Σ57 (445)[1-10] symmetric tilt grain boundary in fcc Al by RPBE (remark: not checked against measurements) → ideal work of separation 1.22 J m⁻²
the bcc W(110) / 7 O atoms per nm² / bcc W(110) junction, listed from the bottom up, close-packed rows parallel by DFT (PBEsol) (remark: the same calculation in r2SCAN missed its lab check; an idealized interface) → separation energy per unit area at the weakest plane 4.11 J m⁻²
the (411) twin boundary in β-Sn by DFT (r2SCAN) (remark: not checked against measurements; r2SCAN puts another bulk phase lower) → ideal work of separation 0.79 J m⁻²
Σ57 (445)[1-10] symmetric tilt grain boundary in fcc Rh by DFT (PBEsol) (remark: not checked against measurements) → ideal work of separation 3.98 J m⁻²
Σ19 (331)[1-10] symmetric tilt grain boundary in diamond-cubic Ge by hybrid DFT (HSE06) (remark: not checked against measurements; may not be converged) → ideal work of separation 2.24 J m⁻²
[1-100] symmetric tilt grain boundary with (11-24) boundary plane in hcp Zr by RPBE (remark: not checked against measurements; a lower structure may exist; the work of separation may be too high; may not be converged; may depend on the cell's size; the boundary is a wide layer) → ideal work of separation 2.85 J m⁻²
the Σ59 (7-13)[11-2] symmetric tilt grain boundary in fluorite NiSi2 by RPBE (remark: not checked against measurements) → ideal work of separation 1.35 J m⁻²
Σ9 (114)[1-10] symmetric tilt grain boundary in rock-salt MgO by DFT (PBEsol) (remark: not checked against measurements) → ideal work of separation 2.12 J m⁻²
hcp Ru(0001)–Si–Ru(0001) junction with 7 Si atoms per nm², stack order bottom → top, close-packed rows ∥ by RPBE (remark: the same calculation in r2SCAN missed its lab check; an idealized interface; a lower structure may exist) → separation energy per unit area at the weakest plane 3.90 J m⁻²
CsCl-type IrAl with a Σ3 (552)/(112)[1-10] asymmetric tilt grain boundary by RPBE (remark: not checked against measurements) → ideal work of separation 2.81 J m⁻²
Σ27 (115)[1-10] symmetric tilt grain boundary in CsCl-type RuAl by DFT (PBEsol) (remark: not checked against measurements) → ideal work of separation 3.95 J m⁻²
Cu/Cu via interface, fcc (111) on both sides, with 7.5 O atoms/nm² at the interface, bottom-up layer sequence, 0° between close-packed rows, leads aligned with one another by DFT (PBEsol) (remark: the same calculation in r2SCAN missed its lab check; an idealized interface) → separation energy per unit area at the weakest plane 1.49 J m⁻²
the Σ21 (4-21)[11-2] symmetric tilt grain boundary in diamond-cubic Si by DFT (r2SCAN) (remark: not checked against measurements) → ideal work of separation 2.48 J m⁻²
(102)[010] symmetric tilt grain boundary in θ-CuAl2 by DFT (r2SCAN) (remark: not checked against measurements) → ideal work of separation 2.28 J m⁻²
Σ43 (335)[1-10] symmetric tilt grain boundary in fcc Ir by DFT (r2SCAN) (remark: not checked against measurements; may depend on the cell's size) → ideal work of separation 4.39 J m⁻²
Σ19 (331)[1-10] symmetric tilt grain boundary in CsCl-type NiAl by RPBE (remark: not checked against measurements; a lower structure may exist) → ideal work of separation 2.19 J m⁻²